Simulation summary

Task: estimate the r2SCAN-D4/SMD//B3LYP-D4 with no outer waters result for the aqueous ligand substitution [GeCl5(H2O)]⁻ + Cl⁻ → [GeCl6]²⁻ + H2O (remark: the same calculation in ωB97M-V/SMD missed its lab check; the method's mean absolute error on like measurements is 8.8 log units).
Answer: log10 of the binding constant at 25 °C 2.4

Q: What does r2SCAN-D4/SMD//B3LYP-D4 with 12 explicit outer waters give for [Cu(H2O)4]⁺(aq) + NH3(aq) ⇌ [Cu(NH3)(H2O)2]⁺(aq) + 2 H2O (remark: the same calculation in ωB97M-V/SMD missed its lab check; the method's mean absolute error on like measurements is 1.9 log units)?
A: The log10 of the binding constant at 25 °C is 6.9.

Q: What does LC-ωPBE-D3(BJ)/SMD//B3LYP-D4 with no outer waters give for the reaction [In(C2H3N3)(H2O)5]³⁺ + C2H3N3 ⇌ [In(C2H3N3)2(H2O)4]³⁺ + H2O in aqueous solution (ligand, in any protonation state: 1,2,4-triazole) (remark: the same calculation in ωB97M-V/SMD missed its lab check; the method's mean absolute error on like measurements is 8.8 log units)?
A: The log10 of the binding constant at 25 °C is 2.1.

Q: What does LC-ωPBE-D3(BJ)/SMD//B3LYP-D4 with no outer waters give for the aqueous equilibrium [Pd(H2O)4]²⁺ + C2H4NO2⁻ ⇌ [Pd(C2H4NO2)(H2O)2]⁺ + 2 H2O (ligand, in any protonation state: glycinate) (remark: the same calculation in ωB97M-V/SMD missed its lab check; the method's mean absolute error on like measurements is 8.8 log units; a structure keeps a stray imaginary mode)?
A: The log10 of the binding constant at 25 °C is 29.7.